DFT results

When Cl(Se) in HgPd5Se [P4/mmm, tetragonal] (1/4 substitution) is calculated with r2SCAN+SOC, the N(E) within ~0.4 eV of E_F is 0.431 states/eV per atom. We ran DFT-PBEsol on Ta3Cr8Ga [P3m1] and found that its N(E) within ~0.4 eV of E_F is 0.810 states/eV per atom. When the Ir4Mn(110) surface [I4/m, tetragonal] (4.2 Å thick) is calculated with DFT-r2SCAN (remark: not the ground state), the net magnetic moment μ is 0.80 Bohr magnetons per atom. We ran DFT-r2SCAN on Hf(Ca) (site 2 of 3) in breyite (calcium metasilicate) [P-1, triclinic] (1/6 substitution) and found that its a-axis lattice constant is 6.728 Å, its b is 6.784 Å, its c is 9.484 Å and its change in average atomic volume is 0.344 %.